First-principles data

niobium oxyphosphate (C222$_1$) / r²SCANh / net spin moment 0.00 μB per atom
Bi$_2$SO$_5$ (P$\bar{1}$) / r²SCAN+rVV10 / net spin moment 0.00 μB per atom
SrW$_2$O$_7$ (P2$_1$/c) / DFT-r2SCAN / net spin moment 0.00 μB per atom
NiAl$_2$GeO$_6$ (R3) / DFT-r2SCAN (remark: the magnetic order is undecided) / net spin moment 0.20 μB per atom